DFT results

When TiCuGaGe [No. 129] is calculated with DFT (r2SCAN), the ΔEf is -0.3 eV atom⁻¹. When Ba4AgZr3O12 [No. 229] is calculated with DFT (r2SCAN), the ΔEf is -3.0 eV atom⁻¹. We ran r2SCAN+rVV10 on CsNpS2 [P63/mmc] and found that its ΔEf is -1.9 eV atom⁻¹. When Na4UMo4O16 [No. 88] is calculated with r2SCAN+U, the ΔEf is -2.3 eV atom⁻¹. When Ra2SmBiO6 [Fm-3m] is calculated with DFT (r2SCAN), the ΔEf is -2.6 eV atom⁻¹. When Cs3CaCd2F9 [No. 164] is calculated with DFT (r2SCAN), the ΔEf is -3.1 eV atom⁻¹. When Ag2SnAsTe4 [No. 10] is calculated with r2SCAN+rVV10, the ΔEf is -0.1 eV atom⁻¹. When V3Ni12Zn [No. 123] is calculated with DFT (r2SCAN), the ΔEf is -0.2 eV atom⁻¹. We ran DFT (r2SCAN) on SrMoNiP2 [No. 119] and found that its ΔEf is -0.9 eV atom⁻¹. We ran r2SCAN+rVV10 on RaSr2P2 [No. 164] and found that its ΔEf is -1.2 eV atom⁻¹. We ran r2SCAN+U on Ba2CoNpO6 [No. 225] and found that its ΔEf is -2.9 eV atom⁻¹. We ran DFT (r2SCAN) on Mg2Pd5 [C2/c] and found that its ΔEf is -0.5 eV atom⁻¹. When Ni4SiB [No. 62] is calculated with DFT (r2SCAN), the ΔEf is -0.4 eV atom⁻¹. We ran DFT (r2SCAN) on WMn4Al [F-43m] and found that its ΔEf is 0.1 eV atom⁻¹. When MgHgZnF6 [P-31c] is calculated with DFT (r2SCAN), the ΔEf is -2.7 eV atom⁻¹. We ran DFT (r2SCAN) on Pd4Pt2Cu3 [No. 12] and found that its ΔEf is -0.1 eV atom⁻¹. We ran r2SCAN+rVV10 on TiBrCl3 [No. 31] and found that its ΔEf is -1.7 eV atom⁻¹. We ran r2SCAN+rVV10 on C24H32N10NiO10 [P-1] and found that its ΔEf is -0.4 eV atom⁻¹. We ran r2SCAN+rVV10 on Cs6TlSb3 [No. 11] and found that its ΔEf is -0.6 eV atom⁻¹. We ran DFT (r2SCAN) on Ni15Al4As [No. 123] and found that its ΔEf is -0.4 eV atom⁻¹. When NbRh6Zn5 [No. 65] is calculated with DFT (r2SCAN), the ΔEf is -0.5 eV atom⁻¹. When PtAu2Zn6 [No. 69] is calculated with DFT (r2SCAN), the ΔEf is -0.3 eV atom⁻¹. When Na3Tl(TeO3)2 [No. 147] is calculated with DFT (r2SCAN), the ΔEf is -1.4 eV atom⁻¹. When YPbSn [No. 63] is calculated with DFT (r2SCAN), the ΔEf is -0.6 eV atom⁻¹.